* CdSe(10-10) (P6_3mc)/HfS2(0001) (P-3m1): r2SCAN+rVV10 ideal work of separation (W_sep) 0.21 J/m^2, shortest interatomic distance across the interface 3.15 angstrom, interface dipole barrier 0.07 eV
* CuAu(101) on a CaZrO3(001) substrate: r2SCAN+rVV10 (remark: this method failed a lab check: a work of adhesion's change between two substrates) separation work 1.04 J/m^2, interfacial work of adhesion (bounded above by 2γ of the metal) 1.04 J/m^2, contact angle θ 105 deg
* Zn(0001) on a ZnO(10−10) substrate: r2SCAN+rVV10 with HSE06 band edges barrier height Φ_Bn 0.03 eV
* Sm0.7Mg0.3O1.35 on a GaN substrate: r2SCAN with hybrid band edges (remark: a learned potential made the glass; this method failed a lab check: barrier for electrons; 4f levels left out) electron injection barrier 1.079 eV
* Hf3Ge2 on c-BN(001): r²SCAN interfacial energy per unit area (γ_int) 2.78 J/m^2
* Sc2Sb in contact with GaAs(110): r²SCAN interfacial energy per unit area (γ_int) -0.67 J/m^2
* MgF2(110) (P4_2/mnm)/Li2Te(110) (Fm-3m): r2SCAN+rVV10 ideal work of separation (W_sep) 0.82 J/m^2, shortest interatomic distance across the interface 2.07 angstrom, interface dipole barrier -0.03 eV
* CoAl(110) (Pm-3m)/Ba2MgWO6(110) (Fm-3m): r2SCAN+rVV10 shortest interatomic distance across the interface 1.91 angstrom, interface dipole barrier 1.96 eV
* Pbcn W2C(010) on R-3m CaCN2(01-12): r2SCAN+rVV10 (remark: this method failed a lab check: work of separation) ideal work of separation (W_sep) 1.41 J/m^2
* PdAs2(100) (Pa-3)/Ga2Te5(121) (I4/m): r2SCAN+rVV10 shortest interatomic distance across the interface 2.42 angstrom, interface dipole barrier 0.02 eV
* amorphous Si0.9P0.1O2.05 on SiGe: r²SCAN (remark: a learned potential made the glass; this method failed its lab check) gate dielectric density 2.261 g/cm^3, high-frequency dielectric constant of the insulator 2.149
* PtSb(10-10) (P6_3/mmc)/TaSi2(0001) (P6_422): r2SCAN+rVV10 ideal work of separation (W_sep) 2.03 J/m^2, shortest interatomic distance across the interface 2.30 angstrom, ΔΦ (film relative to the substrate) 0.41 eV
* amorphous Hf0.8P0.2O2.1 on monolayer WSe2: r²SCAN (remark: a learned potential made the glass; this method failed its lab check) gate dielectric density 6.860 g/cm^3, high-frequency dielectric constant of the insulator 3.369
* indium impurity on the Si site at the Si(001)/SiO2 interface, structural model including a dimer, incorporated dose: 1.69x10^14 at/cm2: r²SCAN (remark: a nearly equal site gives another shift; an idealized interface; this method failed its lab check) interface segregation energy E_seg with respect to bulk Si -0.15 eV
* Nb3Pb on H-terminated diamond(110): r2SCAN with HSE06 band edges (remark: this method failed its lab check) barrier height Φ_Bn 4.90 eV, barrier height Φ_Bp 0.40 eV
* Co(100) (Fm-3m)/LiB3O5(100) (Pna2_1) interface: r2SCAN+rVV10 with HSE06 band edges (remark: this method failed a lab check: a barrier's change between two metals on one substrate) barrier height Φ_Bn 3.74 eV, barrier height Φ_Bp 4.67 eV